Formula	Symmetry	Case	Method	Remark	Result
Sc3Si2	P4/mbm	As_Si defect, sublattice concentration 1/12	vdW-DF3-opt2	doubtful: it includes the strain energy of another functional's geometry	substitution energy E_sub -0.9 eV
HfSc5Ru8In2	P2/m	-	r2SCAN+SOC	-	calculated Eg 0.0 eV
Pt12SnPb3	Im-3m	-	DFT-r2SCAN	-	volume per atom 17 A^3/atom
MgNbOsGa (110) surface	F-43m	slab thickness = 6.6 Å	DFT-r2SCAN	-	surface energy σ 2.0 J m⁻²